InGaZnO4 (amorphous, low density, 4.75 g/cm³), O atom (bonded to 2 In and 1 Zn at 1.94 to 2.08 Å), quenched sample no. 8, free of defects by r2SCAN with semicore states (remark: such values missed their lab check; a learned potential made the glass) -> oxygen-17 quadrupolar coupling C_Q 4.92 MHz
SiH4 adsorbed on α-quartz SiO2(10-10) with 7.6 vicinal silanols per nm², molecular adsorption, coverage 0.76 nm⁻² by r2SCAN+rVV10 (remark: this method missed its lab check) -> ΔE_ads (negative means binding) -0.22 eV